Computed values

Within r²SCAN, SrIn2F8 (C2/m, monoclinic) is found to have a mean net atomic charge of Sr from Bader analysis of 1.76 e, a mean net atomic charge of In from Bader analysis of 2.23 e and a mean net atomic charge of F from Bader analysis of -0.78 e. C15H6BrF4N (P-1, triclinic) was studied in r2SCAN+rVV10, where its number of 4p electrons per bromine atom in filled states equals 4.9, its Br 4p-band center vs. VBM (occupied states) equals -2.86 eV, its number of 2p electrons per fluorine atom in filled states equals 5.2 and its F 2p-band center vs. VBM (occupied states) equals -6.59 eV. CePdIn2 (Cmcm, orthorhombic) was studied in r²SCAN, where its ρλ along the worst axis equals 21.5 ×10⁻¹⁶ Ω m² and its spin polarization of the current equals -16 %. cubic perovskite RbVF3 was studied in r2SCAN+U, where its conduction-band effective mass equals 0.49 m₀. Within r²SCAN, K4IO6 (R-3c, rhombohedral) is found to have a number of 3p electrons per potassium atom in filled states of 6.0, a DOS-weighted average of E − E_F over occupied K 3p states of -11.97 eV, a number of 5p electrons per iodine atom in filled states of 1.4, a DOS-weighted average of E − E_F over occupied I 5p states of -5.48 eV, a number of 2p electrons per oxygen atom in filled states of 5.0 and a DOS-weighted average of E − E_F over occupied O 2p states of -1.86 eV. Within r2SCAN+U, Na3NiF6 (P2_1/c, monoclinic) is found to have a shear modulus of 27.2 GPa, a Young's modulus of 69.9 GPa, a Poisson's ratio ν of 0.29, a D_calc of 3.34 g/cm3, a hydrostatic bulk modulus of 54.2 GPa and a universal elastic anisotropy index of 0.38. Zr2NbIn (P4/mmm) was studied in r²SCAN, where its magnetization M equals 0.00 μB/atom. Within r²SCAN, HfCoRh4Zn2 (P4/mmm, tetragonal) is found to have a Co-site μ_spin magnitude (incl. SOC) of 2.43 μB and a Rh-site μ_spin magnitude (incl. SOC) of 0.32 μB. Within r2SCAN + SOC, CsLaTeBr2 (Cmcm, orthorhombic) is found to have a magnitude of the valence-band spin splitting of 0.00 meV, a valence-band spin-splitting coefficient α of 0.00 eV Å, a spin-splitting energy ΔE (CB) of 0.00 meV and a conduction band spin splitting parameter α_c of 0.00 eV Å. Within r²SCAN, Y2IrAu (P4/mmm) is found to have an Im ε_inter at ħω = 3 eV of 8.5 and an Im ε_inter at ħω = 5 eV of 9.4. Within r2SCAN+rVV10, Ba3SiSe5 (Pnma, orthorhombic) is found to have a first-neighbor distance r(Si–Se) of 2.24 Å and a first-neighbor distance r(Ba–Se) of 3.16 Å. Within r2SCAN+rVV10, Ba2InTiTe5 (Cmc2_1, orthorhombic) is found to have a Ti 3d-band center vs. VBM (occupied states) of -1.48 eV, a number of 5s electrons per tellurium atom in filled states of 1.8, a Te 5s-band center vs. VBM (occupied states) of -10.74 eV, a number of 5p electrons per tellurium atom in filled states of 4.9 and a Te 5p-band center vs. VBM (occupied states) of -2.28 eV.